With DFT (LDA), we obtain for the (11-20) surface of MgZnSe2 (P3m1) (8.2 Å film) an EA of 3.97 eV.
Calculations on wurtzite Si0.5Ge0.5 with DFT (PBEsol) yield a calculated minimum direct band gap of 0.388 eV.